r2SCAN run on GaAu₂Mg in P4/mmm (remark: doubtful) finished: mean Fermi velocity = 12.42 10⁵ m/s
vdW-DF run on Sn₂Ag in Fm3̄m, (111) in-plane biaxial strain of -1.6% (remark: doubtful) finished: mean Fermi velocity = 9.781 10⁵ m/s, energy relative to the unstrained cell = -4.118 meV/atom
PBEsol run on CuLa₂Si in Pmmm (remark: doubtful) finished: mean Fermi velocity = 3.282 10⁵ m/s
rVV10 run on L12 Ni₃Ge, (111) in-plane biaxial strain of -4.5% finished: mean Fermi velocity = 1.583 10⁵ m/s, energy relative to the unstrained cell = 61.69 meV/atom, mean in-plane stress, positive in tension = -20.87 GPa
LDA run on FeSi in Pm-3m, -2% biaxial strain in the (110) plane finished: mean Fermi velocity = 1.822 10⁵ m/s, energy relative to the unstrained cell = 12.56 meV/atom, mean in-plane stress, positive in tension = -10.61 GPa
LDA+SOC run on In2AuAg in Fm-3m (remark: doubtful) finished: mean Fermi velocity = 11.07 10⁵ m/s
LDA run on Bi₂SnPd in Cmmm (remark: doubtful) finished: mean Fermi velocity = 8.555 10⁵ m/s
r2SCAN run on AgSnGe in F4̄3m, using the SnPtGe cell parameters (remark: doubtful) finished: mean Fermi velocity = 9.811 10⁵ m/s
BEEF-vdW run on RuPt3 in Pmmm (remark: doubtful) finished: mean Fermi velocity = 3.070 10⁵ m/s
rSCAN run on InAg₃ in P6̄m2 (remark: doubtful) finished: mean Fermi velocity = 11.66 10⁵ m/s
optB88-vdW run on In₂Ag in P4/mmm (remark: doubtful) finished: mean Fermi velocity = 10.71 10⁵ m/s
HSE06 run on V2MoRh in Fm-3m (remark: doubtful) finished: mean Fermi velocity = 3.197 10⁵ m/s